Calculated properties

## gas-phase protolysis Pt(MeCp)(CH3)2I + HI → Pt(MeCp)(CH3)I2 + CH4
r2SCAN-D4//ωB97X-D3(BJ) results
remark: the same calculation in ωB97M-V missed its lab check on transition metals' reaction enthalpies
enthalpy of reaction at 298 K: -102.2 kJ mol⁻¹

## gas-phase ligand exchange Mo((CH3)3CN)2Cl2 + Si2H6 → MoH((CH3)3CN)2Cl + SiH3SiH2Cl
r2SCAN-D4//ωB97X-D3(BJ) results
remark: not checked against measurements
enthalpy of reaction at 298 K: 48.0 kJ mol⁻¹

## gas-phase ligand-exchange reaction MoO2F2 + SiCl4 → MoO2ClF + SiCl3F
PBE0-D3(BJ)//ωB97X-D3(BJ) results
remark: not checked against measurements
enthalpy of reaction at 298 K: -49.1 kJ mol⁻¹

## the gas-phase protolysis SiH2Cl2 + HBr → SiH2BrCl + HCl
r2SCAN-D4//ωB97X-D3(BJ) results
enthalpy of reaction at 298 K: 5.8 kJ mol⁻¹

## the gas-phase protolysis Pt(CH2CHCH2)2 + HI → Pt(CH2CHCH2)I + CH3CHCH2
ωB97M-V//ωB97X-D3(BJ) results
remark: this method missed its lab check on transition metals' reaction enthalpies
enthalpy of reaction at 298 K: -49.7 kJ mol⁻¹
ΔG_rxn (100 °C, 1 bar): -69.1 kJ mol⁻¹
ΔG_rxn (200 °C, 1 bar): -73.6 kJ mol⁻¹
ΔG_rxn (300 °C, 1 bar): -77.7 kJ mol⁻¹
ΔG_rxn (400 °C, 1 bar): -81.5 kJ mol⁻¹

## the gas-phase abstraction VOCl3 + SiCl3 → VOCl2 + SiCl4
PW6B95-D3(BJ)//ωB97X-D3(BJ) results
remark: the same calculation in ωB97M-V missed its lab check on transition metals' reaction enthalpies
enthalpy of reaction at 298 K: -147.0 kJ mol⁻¹

## vapor-phase abstraction reaction of (ethylcyclopentadienyl)dicarbonylrhodium with NH2 to Rh(cyclo[C(CH2CH2)CHCHCHCH])(CO)2 + NH3
PW6B95-D3(BJ)//ωB97X-D3(BJ) results
remark: the same calculation in ωB97M-V missed its lab check on transition metals' reaction enthalpies
enthalpy of reaction at 298 K: -23.6 kJ mol⁻¹

## gas-phase protolysis Mo(CH2CHCH2)Cp(CO)2 + (CH3)3CNH2 → Mo((CH3)3CNH)Cp(CO)2 + CH3CHCH2
r2SCAN-D4//ωB97X-D3(BJ) results
remark: the same calculation in ωB97M-V missed its lab check on transition metals' reaction enthalpies
enthalpy of reaction at 298 K: 37.4 kJ mol⁻¹

## the gas-phase abstraction Rh(EtCp)(chd) + Br → Rh(cyclo[CH2CHCHCHCHCH])(EtCp) + HBr, chd: 1,3-cyclohexadiene
PW6B95-D3(BJ)//ωB97X-D3(BJ) results
remark: the same calculation in ωB97M-V missed its lab check on transition metals' reaction enthalpies
enthalpy of reaction at 298 K: -29.8 kJ mol⁻¹

## gas-phase oxidative-addition pathway from W(CO)5 + HF to WHF(CO)5
CCSD(T)//ωB97X-D3(BJ) results
remark: the same calculation in ωB97M-V missed its lab check on transition metals' reaction enthalpies; the path may end in a higher isomer of the product
enthalpy of reaction at 298 K: -64.6 kJ mol⁻¹

## SiH(CH3)3 + HBr → SiHBr(CH3)2 + CH4 (gas-phase protonolysis)
PBE0-D3(BJ)//ωB97X-D3(BJ) results
enthalpy of reaction at 298 K: -105.1 kJ mol⁻¹

## TiH3F + H2 → TiH4 + HF (gas-phase protonolysis)
PBE0-D3(BJ)//ωB97X-D3(BJ) results
remark: the same calculation in ωB97M-V missed its lab check on transition metals' reaction enthalpies
enthalpy of reaction at 298 K: 231.5 kJ mol⁻¹

## InF3 + Al(N(CH3)2)3 → In(N(CH3)2)F2 + Al(N(CH3)2)2F (ligand exchange, gas phase)
PW6B95-D3(BJ)//ωB97X-D3(BJ) results
remark: not checked against measurements
enthalpy of reaction at 298 K: -74.9 kJ mol⁻¹

## gas-phase ligand-exchange reaction IrH(CO)4 + Zn(C2H5)2 → Ir(C2H5)(CO)4 + ZnH(C2H5)
PW6B95-D3(BJ)//ωB97X-D3(BJ) results
remark: not checked against measurements
enthalpy of reaction at 298 K: 43.2 kJ mol⁻¹

## gas-phase reaction Al(CH3CH(CH3)O)(CH3)2 + Si(OH)3(Si(OH)3) → Al(CH3CH(CH3)O)(Si(OH)3)(CH3) + Si(OH)3(CH3), second reactant: a molecular model of an oxygen vacancy, which is an Si-Si bond; surface modeled: silica
PBE0-D3(BJ)//ωB97X-D3(BJ) results
remark: not checked against measurements; the pair has a much lower bound form, so the molecule may stay on the site instead
enthalpy of reaction at 298 K: -11.1 kJ mol⁻¹

## the gas-phase protolysis SiCl2(NH2)2 + NH3 → SiCl(NH2)3 + HCl
CCSD(T)//ωB97X-D3(BJ) results
enthalpy of reaction at 298 K: 30.3 kJ mol⁻¹